{"formula": "cubic Mg3Ni20B6", "sg": "Fm-3m", "xc": "DFT-r2SCAN", "ρ [g/cm³]": 7.60, "energy above the convex hull of competing phases [meV atom⁻¹]": -10, "cohesive energy E_c [eV/atom]": 4.96, "DOS at the Fermi level [per eV per atom]": 0.46}
{"formula": "trigonal Si6As8Se3", "sg": "P31m", "xc": "r2SCAN+D4", "ρ [g/cm³]": 3.98, "energy above the convex hull of competing phases [meV atom⁻¹]": 118}